Computed values

Calculations on Ga3P2As (C222) with DFT-PBE yield a mean atomic volume of 21.8 Å³ per atom.